DFT results

At the HSE06@PBE level, the (10-10) surface plane of InGaAlAs3 (P6_3mc, no. 186) (thickness t = 3.5 Å) shows an ionisation energy of 5.55 eV. According to PBE, a Ge substitutional on In (Ge_In) in Ag6InSn (P4/mmm, no. 123) (substituted fraction x = 1/4) (remark: doubtful: it includes the strain energy of another functional's geometry) has a substitutional energy of 0.59 eV. According to EAM (force field), the (1 1 0) surface plane of TiWMoNi (F-43m, no. 216) (thickness t = 8.7 Å) has a γ_surf of 1.93 J/m^2. According to PET-OMAD-S+D3(BJ) (machine-learned potential), hexagonal ZnTe (P6_3mc, no. 186) has a formation enthalpy of -0.31 eV/atom. When ZnTe (F-43m) is measured, the formation enthalpy is -117.6 kJ/mol. At the PBE level, the (1 0 0) surface plane of Ga2AlNAs2 (Imm2, no. 44) (thickness t = 5.6 Å) shows a theoretical Eg of 0.00 eV. At the PBE level, a Si substitutional on B (Si_B) in BN (I-4m2, no. 119) (25% Si doping, -2% biaxial strain in the (001) plane) shows a theoretical width of the largest electronic gap close to EF of 3.022 eV and a theoretical E_LUMO − E_HOMO of 0.000 eV. Measurements on undoped BN (hexagonal, P63/mmc) find a band gap of 6.4 eV (approximate). According to r2SCAN, the (001) surface of InScAl2O6 (P21/c) (7.7 Å film) has a conduction band minimum below the vacuum level of 4.05 eV. At the PET-OMAD-S (machine-learned potential) level, a Ga substitutional on Ge (Ga_Ge) (9-fold site) in Ta5Ge3 (Fmmm, no. 69) (substituted fraction x = 1/12) shows a substitutional energy of 0.18 eV.